DFT results

According to HSE06-D3(BJ)//r2SCAN+rVV10, the reaction [C2H3O2]* + MoOF4 → F* + [C2H3O2]MoOF3 at a full inhibitor layer of acetic acid (bound by AcOH + OH* → C2H3O2* + H2O; 3.4 per nm²) on a-SiO2 with an OH site density of 4.1 sites/nm² (in-plane cell area 1.45 nm²) (remark: not checked against measurements; one patch of a glass that a learned potential made; the slab has a lower form) has a ΔE_r for forming the adsorbed products from the non-interacting reactants of -1.06 eV and a ΔE, separated reactants → separated products of -0.17 eV. At the RPBE//rev-vdW-DF2 level, the reaction SiClCH3* → CH3* + SiCl* on Ru(0001) (remark: not checked against measurements) shows an energy change of the surface reaction, each species adsorbed on its own of 0.03 eV. At the rev-vdW-DF2 level, the reaction cyclo[CH2CH2CH2CH2CH2]* → cyclo[CH2CH2CH2CH2CH]* + H* on Al/Ni-terminated NiAl(110) (remark: not checked against measurements) shows an energy change of the surface reaction, each species adsorbed on its own of 0.67 eV. According to rev-vdW-DF2//r2SCAN+rVV10, the reaction [Cl]* + Ru(EtCp)2 → EtCp* + [Cl]Ru(EtCp) (Ru(EtCp)2 = bis(ethylcyclopentadienyl)ruthenium) at a full inhibitor layer of trichloro(propyl)silane (bound by Si(nPr)Cl3 → SiC3H7Cl2* + Cl*; 1.7 per nm²), less one molecule per cell, on bare TiN(100) (1.78 nm² cell) (remark: not checked against measurements) has a ΔE, separated reactants → separated products of 2.91 eV. At the rev-vdW-DF2//r2SCAN+rVV10 level, the reaction RuCpEt(CO)2 → Ru(C5H5)Et(CO)* + CO* (RuCpEt(CO)2 = dicarbonyl(cyclopentadienyl)(ethyl)ruthenium) on bare Mo(110) surface (in-plane cell area 1.12 nm²) (remark: not checked against measurements) shows a ΔE_r for forming the adsorbed products from the non-interacting reactants of -4.18 eV. According to RPBE//rev-vdW-DF2, the reaction SiH3I* → SiH3* + I* on Co/Si-terminated CoSi(100) (remark: not checked against measurements) has an energy change of the surface reaction, each species adsorbed on its own of -0.07 eV. According to r2SCAN+rVV10//rev-vdW-DF2, the reaction Pt(MeCp)* → Pt* + (MeCp)* on Pt(111) (remark: this method puts whole depositions too far uphill) has an energy change of the surface reaction, each species adsorbed on its own of -0.06 eV. According to optB88-vdW//rev-vdW-DF2, Cl abstraction from adsorbed SiCl2OC(CH3)(CHC(CH3)(O)), giving SiClOC(CH3)(CHC(CH3)(O))* + Cl*, on Ni/Si-terminated NiSi(111) (remark: not checked against measurements; the surface itself rearranges) has an energy change of the surface reaction, each species adsorbed on its own of -0.19 eV. At the r2SCAN+rVV10//rev-vdW-DF2 level, the surface reaction CHCC(a) → CH(a) + C2(a) on Si-terminated CoSi2(111) with O preadsorbed at 8.1 atoms nm⁻² (slab cell with a surface area of 1.12 nm²) (remark: not checked against measurements; the surface itself rearranges; the layer rearranges into a lower form than its reference; an adsorbed state may be short-lived; the layer has a lower arrangement that the search missed; the search may have missed a lower arrangement of the layer; may include a further rebuilding of the surface) shows an energy change of the surface reaction, each species adsorbed on its own of 1.66 eV. At the rev-vdW-DF2 level, dissociation of adsorbed SiCl2OCH3 into SiClOCH3* and Cl* on Si-terminated TaSi2(10-12) (remark: not checked against measurements) shows an energy change of the surface reaction, each species adsorbed on its own of 0.03 eV. At the optB88-vdW//r2SCAN+rVV10 level, the reaction N-H* + RuO4 → N-RuO3(OH)* on β-Si3N4(0001) with 6.0 OH and 6.0 NH per nm² (1.50 nm² cell) (remark: not checked against measurements; the slab has a lower form) shows a ΔE_r for forming the adsorbed products from the non-interacting reactants of 1.24 eV. According to r2SCAN+rVV10//rev-vdW-DF2, AlH(CH3)I* → AlHI* + CH3* on Al/Sc-terminated Al3Sc(111) (remark: this method puts whole depositions too far uphill) has an energy change of the surface reaction, each species adsorbed on its own of 0.19 eV.